A Ga atom (bonded to 4 O at 1.81 to 1.91 Å) in amorphous 1:3:2 indium-gallium-zinc oxide (non-defective cell, melt-quench realization 4) was studied in HSE06 on r2SCAN geometries (remark: such values missed their lab check; a learned potential made the glass; the sign means little, as η is near 1), where its quadrupole coupling C_Q of ⁷¹Ga equals -15.5 MHz.

Within LAK on r2SCAN geometries, a Ga atom (neighbours O at 1.88, 1.90 and 1.92 Å; H at 1.58 Å; nearest metal In at 3.05 Å; 1.58 Å from the defect) at an O vacancy holding one H (charge +1; as H on metal; the missing O was bonded to 2 Ga and 1 Zn; nearest metals Ga at 1.8 Å, Ga at 2.1 Å, Zn at 2.7 Å, In at 3.6 Å and In at 3.9 Å) in reduced-density amorphous InGaZnO4 (ρ = 5.24 g cm⁻³) (remark: such values missed their lab check; a learned potential made the glass) is found to have a quadrupole coupling C_Q of ⁷¹Ga of -23.3 MHz and a field-gradient asymmetry η of 0.84.

A Ga atom (bonded to 5 O; 3.81 Å from the defect) at an O vacancy holding two H (charge +2; as one H on metal and a hydroxyl; the missing O was bonded to 3 Ga; nearest metals Ga at 1.8 Å, Ga at 1.9 Å, Ga at 2.4 Å, Ga at 3.1 Å and Ga at 3.5 Å) in am-Ga2O3 was studied in HSE06 on r2SCAN geometries (remark: such values missed their lab check; a learned potential made the glass), where its quadrupole coupling C_Q of ⁷¹Ga equals 15.7 MHz.

Within r2SCAN meta-GGA, a Ga atom (bonded to 6 O at 1.92 to 2.27 Å) in amorphous 10:1:1 indium-gallium-zinc oxide (non-defective cell, melt-quench realization 3) (remark: such values missed their lab check; a learned potential made the glass) is found to have a quadrupole coupling C_Q of ⁷¹Ga of 18.8 MHz and a field-gradient asymmetry η of 0.29.